Formula  System  Method  Remark  Result
amorphous In-Ga mixed oxide with a molar In-to-Ga ratio of 1:5  O atom (bonded to 4 Ga; 2.83 Å from the defect) at an O vacancy holding one H (charge -1; as H on metal; the missing O was bonded to 1 In and 2 Ga; nearest metals Ga at 1.4 Å, Ga at 1.6 Å, In at 2.4 Å, Ga at 2.8 Å and Ga at 3.4 Å)  HSE06 on r2SCAN geometries  such values missed their lab check; a learned potential made the glass; metals trap two of the electrons, and in HSE06 such forms are almost never as stable as charge +1  ¹⁷O quadrupolar coupling constant C_Q 2.24 MHz
amorphous form of InGaZnO₄  O atom (bonded to 2 In, 1 Ga and 1 Zn; 2.74 Å from the defect) at an O vacancy (charge +2; the missing O was bonded to 2 In and 2 Ga; nearest metals In at 2.2 Å, Ga at 2.3 Å, Ga at 2.4 Å, In at 2.7 Å and Ga at 3.3 Å)  HSE06 on r2SCAN geometries  such values missed their lab check; a learned potential made the glass  ¹⁷O quadrupolar coupling constant C_Q 1.35 MHz
amorphous In-Zn mixed oxide with a molar In-to-Zn ratio of 5:1  O atom (of a hydroxyl; neighbours In at 2.17 Å (which has 5 O), In at 2.30 Å (5 O), In at 2.36 Å (5 O); H at 0.970 Å; 0.97 Å from the defect) at two interstitial H from a split H2 (charge 0; as one H on metal and a hydroxyl; the metals nearest to either H are In at 1.8 Å, Zn at 2.3 Å, Zn at 2.4 Å, In at 2.8 Å and In at 2.8 Å)  HSE06 on r2SCAN geometries  such values missed their lab check; a learned potential made the glass  ¹⁷O quadrupolar coupling constant C_Q -6.31 MHz; electric-field-gradient (EFG) asymmetry η 0.22
amorphous form of Ga₂O₃  O atom (bonded to 3 Ga; 2.87 Å from the defect) at an O vacancy with one H 3.0 Å away (charge -1; as H on metal; the missing O was bonded to 3 Ga; the metals nearest to the vacant site are Ga at 1.5 Å, Ga at 1.8 Å, Ga at 2.3 Å, Ga at 3.2 Å and Ga at 3.5 Å)  LAK on r2SCAN geometries  such values missed their lab check; a learned potential made the glass; metals trap two of the electrons  ¹⁷O quadrupolar coupling constant C_Q 3.97 MHz
In-Ga-Zn oxide (amorphous, 2:3:1 metal atomic ratio)  O atom (neighbours Ga at 1.86 Å (which has 5 O), Ga at 1.91 Å (5 O), Zn at 2.03 Å (4 O); 2.8 Å from the defect) at an O vacancy holding one H (charge +1; as H on metal; the missing O was bonded to 1 In, 1 Ga and 1 Zn; nearest metals In at 1.7 Å, Zn at 2.1 Å, Ga at 2.4 Å, In at 3.2 Å and In at 3.4 Å)  r²SCAN  such values missed their lab check; a learned potential made the glass; includes a lasting rearrangement of the glass  ¹⁷O quadrupolar coupling constant C_Q 6.67 MHz; electric-field-gradient (EFG) asymmetry η 0.32
amorphous In-Ga-Zn oxide (In:Ga:Zn = 1:4:1)  O atom (bonded to 1 In, 2 Ga and 1 Zn at 1.81 to 2.42 Å), defect-free, quenched sample 6  LAK on r2SCAN geometries  such values missed their lab check; a learned potential made the glass  ¹⁷O quadrupolar coupling constant C_Q 3.89 MHz
amorphous Ga-Zn mixed oxide with a molar Ga-to-Zn ratio of 2:1  O atom (bonded to 2 Ga and 1 Zn at 1.83 to 2.13 Å), undefected host, quenched structure no. 3  LAK on r2SCAN geometries  such values missed their lab check; a learned potential made the glass; the sign means little, as η is near 1  ¹⁷O quadrupolar coupling constant C_Q -4.50 MHz
amorphous In-Ga mixed oxide with a molar In-to-Ga ratio of 2:1  O atom (bonded to 2 In and 1 Ga; 3.04 Å from the defect) at an O vacancy holding one H (charge -1; as H on metal; the missing O was bonded to 2 In and 2 Ga; nearest metals In at 1.9 Å, Ga at 1.9 Å, Ga at 2.1 Å, In at 2.6 Å and Ga at 3.5 Å)  HSE06 on r2SCAN geometries  such values missed their lab check; a learned potential made the glass; metals trap two of the electrons, and in HSE06 such forms are almost never as stable as charge +1  ¹⁷O quadrupolar coupling constant C_Q 5.23 MHz
amorphous In-Zn mixed oxide with a molar In-to-Zn ratio of 1:3  O atom (bonded to 2 In and 2 Zn; to 1 In and 3 Zn without the defect; 2.99 Å from the defect) at an O vacancy holding two H (charge +2; as one H on metal and a hydroxyl; the missing O was bonded to 4 Zn; nearest metals Zn at 1.9 Å, Zn at 1.9 Å, Zn at 2.1 Å, Zn at 3.2 Å and Zn at 3.4 Å)  LAK on r2SCAN geometries  such values missed their lab check; a learned potential made the glass; the sign means little, as η is near 1  ¹⁷O quadrupolar coupling constant C_Q -1.18 MHz
amorphous Ga-Zn mixed oxide with a molar Ga-to-Zn ratio of 1:2  O atom (bonded to 2 Ga and 1 Zn; 3.56 Å from the defect) at an O vacancy with one H 3.8 Å away (charge -1; as H on metal; the missing O was bonded to 2 Ga and 1 Zn; the metals nearest to the vacant site are Zn at 1.7 Å, Ga at 1.8 Å, Zn at 2.1 Å, Zn at 2.4 Å and Zn at 2.8 Å)  HSE06 on r2SCAN geometries  such values missed their lab check; a learned potential made the glass; metals trap two of the electrons, and in HSE06 such forms are almost never as stable as charge +1  ¹⁷O quadrupolar coupling constant C_Q 3.80 MHz
amorphous In-Zn mixed oxide with a molar In-to-Zn ratio of 2:1  O atom (bonded to 1 In and 3 Zn; to 2 In and 2 Zn without the defect; 3.23 Å from the defect) at interstitial H (charge -1; as H on metal; nearest metals Zn at 1.7 Å, In at 1.9 Å, Zn at 2.8 Å, Zn at 3.0 Å and Zn at 3.4 Å)  r²SCAN  such values missed their lab check; a learned potential made the glass; usually not the lowest form at this charge; includes a lasting rearrangement of the glass; the sign means little, as η is near 1  ¹⁷O quadrupolar coupling constant C_Q 1.96 MHz; electric-field-gradient (EFG) asymmetry η 0.92
amorphous In-Zn oxide (In:Zn = 1:5)  O atom (bonded to 1 In and 3 Zn; 3.03 Å from the defect) at an O vacancy (charge 0; the missing O was bonded to 2 In and 2 Zn; nearest metals In at 1.2 Å, Zn at 2.0 Å, In at 2.5 Å, Zn at 2.7 Å and Zn at 3.6 Å)  LAK on r2SCAN geometries  such values missed their lab check; a learned potential made the glass  ¹⁷O quadrupolar coupling constant C_Q 1.98 MHz
amorphous Ga-Zn mixed oxide with a molar Ga-to-Zn ratio of 1:1  O atom (bonded to 1 Ga and 3 Zn at 1.88 to 2.10 Å), undefected host, quenched structure no. 4  LAK on r2SCAN geometries  such values missed their lab check; a learned potential made the glass  ¹⁷O quadrupolar coupling constant C_Q 1.85 MHz
In-Ga-Zn oxide (amorphous, 1:1:4 metal atomic ratio)  O atom (bonded to 1 Ga and 2 Zn; 3.17 Å from the defect) at an O vacancy holding one H (charge -1; as H on metal; the missing O was bonded to 2 Ga and 2 Zn; nearest metals Zn at 1.3 Å, Ga at 1.9 Å, Ga at 2.4 Å, Zn at 2.5 Å and Zn at 2.9 Å)  LAK on r2SCAN geometries  such values missed their lab check; a learned potential made the glass; metals trap two of the electrons, and in HSE06 such forms are almost never as stable as charge +1  ¹⁷O quadrupolar coupling constant C_Q 5.23 MHz
In-Ga-Zn oxide (amorphous, 2:1:3 metal atomic ratio)  O atom (of a hydroxyl; neighbours Ga at 1.94 Å (which has 4 O), Zn at 2.03 Å (4 O), Zn at 2.28 Å (5 O); H at 0.986 Å; 0.99 Å from the defect) at interstitial H (charge -1; as a hydroxyl; nearest metals Zn at 2.4 Å, Ga at 2.4 Å, Zn at 2.4 Å, Zn at 2.7 Å and Ga at 3.1 Å)  LAK on r2SCAN geometries  such values missed their lab check; a learned potential made the glass; it may ionize in a larger cell; metals trap two of the electrons, and in HSE06 such forms are almost never as stable as charge +1  ¹⁷O quadrupolar coupling constant C_Q -5.41 MHz; electric-field-gradient (EFG) asymmetry η 0.43
In-Ga-Zn oxide (amorphous, 1:2:1 metal atomic ratio)  O atom (bonded to 1 In, 1 Ga and 1 Zn; 3.16 Å from the defect) at interstitial H (charge -1; as H on metal; nearest metals Zn at 1.6 Å, Zn at 1.8 Å, Zn at 2.9 Å, In at 3.3 Å and Ga at 3.5 Å)  LAK on r2SCAN geometries  such values missed their lab check; a learned potential made the glass; usually not the lowest form at this charge; includes a lasting rearrangement of the glass  ¹⁷O quadrupolar coupling constant C_Q 5.03 MHz
In-Ga-Zn oxide (amorphous, 3:1:1 metal atomic ratio)  O atom (bonded to 2 In and 2 Ga; to 2 In and 1 Ga without the defect; 3.44 Å from the defect) at interstitial H (charge +1; as a hydroxyl; nearest metals Zn at 2.3 Å, In at 2.6 Å, In at 2.6 Å, In at 2.6 Å and In at 3.0 Å)  LAK on r2SCAN geometries  such values missed their lab check; a learned potential made the glass; the structure isn't a minimum in HSE06; includes a lasting rearrangement of the glass  ¹⁷O quadrupolar coupling constant C_Q -3.67 MHz
amorphous In-Ga-Zn oxide (In:Ga:Zn = 5:1:3)  O atom (bonded to 4 Zn; 3.93 Å from the defect) at an O vacancy with one H 3.0 Å away (charge -1; as H on metal; the missing O was bonded to 1 Ga and 2 Zn; the metals nearest to the vacant site are Ga at 1.6 Å, Zn at 1.7 Å, Zn at 2.0 Å, Zn at 3.0 Å and Zn at 3.2 Å)  LAK on r2SCAN geometries  such values missed their lab check; a learned potential made the glass; it may ionize in a larger cell; metals trap two of the electrons, and in HSE06 such forms are almost never as stable as charge +1  ¹⁷O quadrupolar coupling constant C_Q 2.99 MHz
In-Ga-Zn oxide (amorphous, 5:1:6 metal atomic ratio)  O atom (neighbours Ga at 1.91 Å (which has 3 O), In at 2.10 Å (5 O), In at 2.20 Å (5 O); 3.1 Å from the defect) at an O vacancy with one H 2.0 Å away (charge -1; as H on metal; the missing O was bonded to 1 In, 1 Ga and 1 Zn; the metals nearest to the vacant site are Zn at 1.6 Å, Ga at 1.7 Å, In at 2.3 Å, Zn at 3.4 Å and In at 3.4 Å)  r²SCAN  such values missed their lab check; a learned potential made the glass; it may ionize in a larger cell; metals trap two of the electrons, and in HSE06 such forms are almost never as stable as charge +1  ¹⁷O quadrupolar coupling constant C_Q -3.95 MHz; electric-field-gradient (EFG) asymmetry η 0.78
In-Ga-Zn oxide (amorphous, 1:1:2 metal atomic ratio)  O atom (bonded to 1 In, 2 Ga and 1 Zn; 3.21 Å from the defect) at an O vacancy (charge 0; the missing O was bonded to 1 In and 2 Zn; nearest metals Zn at 1.6 Å, Zn at 1.6 Å, In at 2.1 Å, Zn at 2.8 Å and In at 3.0 Å)  HSE06 on r2SCAN geometries  such values missed their lab check; a learned potential made the glass  ¹⁷O quadrupolar coupling constant C_Q 2.06 MHz
amorphous In-Zn mixed oxide with a molar In-to-Zn ratio of 1:1  O atom (bonded to 3 In and 1 Zn; to 2 In and 1 Zn without the defect; 3.73 Å from the defect) at an O vacancy holding one H (charge +1; as H on metal; the missing O was bonded to 1 In and 3 Zn; nearest metals Zn at 2.0 Å, In at 2.2 Å, Zn at 2.3 Å, In at 3.0 Å and Zn at 3.1 Å)  HSE06 on r2SCAN geometries  such values missed their lab check; a learned potential made the glass; includes a lasting rearrangement of the glass  ¹⁷O quadrupolar coupling constant C_Q 3.25 MHz
In-Ga-Zn oxide (amorphous, 2:1:2 metal atomic ratio)  O atom (bonded to 2 In and 2 Zn at 1.96 to 2.26 Å), undefected host, quenched structure no. 5  LAK on r2SCAN geometries  such values missed their lab check; a learned potential made the glass  ¹⁷O quadrupolar coupling constant C_Q -2.85 MHz
In-Ga-Zn oxide (amorphous, 3:2:1 metal atomic ratio)  O atom (bonded to 1 In and 2 Ga at 1.81 to 2.09 Å), undefected host, quenched structure no. 4  LAK on r2SCAN geometries  such values missed their lab check; a learned potential made the glass  ¹⁷O quadrupolar coupling constant C_Q 6.06 MHz
amorphous Ga-Zn mixed oxide with a molar Ga-to-Zn ratio of 5:1  O atom (bonded to 3 Ga; to 2 Ga without the defect; 3.01 Å from the defect) at an O vacancy (charge 0; the missing O was bonded to 3 Ga; nearest metals Ga at 1.3 Å, Ga at 1.4 Å, Ga at 3.0 Å, Ga at 3.2 Å and Ga at 3.5 Å)  HSE06 on r2SCAN geometries  such values missed their lab check; a learned potential made the glass; includes a lasting rearrangement of the glass  ¹⁷O quadrupolar coupling constant C_Q 6.25 MHz
amorphous In-Ga mixed oxide with a molar In-to-Ga ratio of 1:1  O atom (bonded to 2 In and 1 Ga; 2.91 Å from the defect) at interstitial H (charge -1; as H on metal; nearest metals In at 1.8 Å, In at 2.0 Å, Ga at 3.1 Å, Ga at 3.5 Å and Ga at 3.7 Å)  LAK on r2SCAN geometries  such values missed their lab check; a learned potential made the glass; usually not the lowest form at this charge  ¹⁷O quadrupolar coupling constant C_Q 4.06 MHz
amorphous Ga-Zn mixed oxide with a molar Ga-to-Zn ratio of 1:5  O atom (bonded to 4 Zn; 3.21 Å from the defect) at an O vacancy (charge 0; the missing O was bonded to 4 Zn; nearest metals Zn at 1.3 Å, Zn at 1.7 Å, Zn at 1.8 Å, Zn at 2.9 Å and Zn at 3.5 Å)  r²SCAN  such values missed their lab check; a learned potential made the glass  ¹⁷O quadrupolar coupling constant C_Q 0.78 MHz; electric-field-gradient (EFG) asymmetry η 0.83
In-Ga-Zn oxide (amorphous, 1:3:2 metal atomic ratio)  O atom (bonded to 1 In, 1 Ga and 1 Zn; 3.19 Å from the defect) at an O vacancy holding one H (charge -1; as H on metal; the missing O was bonded to 2 In, 1 Ga and 1 Zn; nearest metals Ga at 2.1 Å, In at 2.2 Å, Zn at 2.2 Å, In at 2.4 Å and Zn at 3.2 Å)  r²SCAN  such values missed their lab check; a learned potential made the glass; it may ionize in a larger cell; metals trap two of the electrons, and in HSE06 such forms are almost never as stable as charge +1  ¹⁷O quadrupolar coupling constant C_Q 3.98 MHz; electric-field-gradient (EFG) asymmetry η 0.30
amorphous In-Ga mixed oxide with a molar In-to-Ga ratio of 1:2  O atom (bonded to 2 In and 1 Ga; 3.40 Å from the defect) at an O vacancy (charge 0; the missing O was bonded to 2 In and 2 Ga; nearest metals In at 1.8 Å, Ga at 2.1 Å, Ga at 2.1 Å, In at 2.6 Å and Ga at 3.3 Å)  r²SCAN  such values missed their lab check; a learned potential made the glass  ¹⁷O quadrupolar coupling constant C_Q 5.74 MHz; electric-field-gradient (EFG) asymmetry η 0.58
amorphous In-Ga mixed oxide with a molar In-to-Ga ratio of 3:1  O atom (bonded to 4 In; 3.71 Å from the defect) at an O vacancy (charge 0; the missing O was bonded to 3 In and 1 Ga; nearest metals In at 1.5 Å, In at 2.4 Å, Ga at 2.5 Å, In at 2.6 Å and In at 2.8 Å)  r²SCAN  such values missed their lab check; a learned potential made the glass; it may ionize in a larger cell; includes a lasting rearrangement of the glass; the sign means little, as η is near 1  ¹⁷O quadrupolar coupling constant C_Q 1.99 MHz; electric-field-gradient (EFG) asymmetry η 0.91
amorphous form of In₂O₃  O atom (bonded to 3 In; 3.04 Å from the defect) at an O vacancy holding two H (charge 0; as two H on metals; the missing O was bonded to 3 In; nearest metals In at 2.2 Å, In at 2.3 Å, In at 2.4 Å, In at 3.2 Å and In at 3.2 Å)  HSE06 on r2SCAN geometries  such values missed their lab check; a learned potential made the glass  ¹⁷O quadrupolar coupling constant C_Q -3.64 MHz
In-Ga-Zn oxide (amorphous, 10:1:1 metal atomic ratio)  O atom (bonded to 2 In and 1 Ga; 2.59 Å from the defect) at interstitial H (charge -1; as H on metal; nearest metals In at 1.9 Å, In at 2.1 Å, Ga at 2.3 Å, Ga at 2.6 Å and In at 2.8 Å)  r²SCAN  such values missed their lab check; a learned potential made the glass; usually not the lowest form at this charge  ¹⁷O quadrupolar coupling constant C_Q 4.63 MHz; electric-field-gradient (EFG) asymmetry η 0.09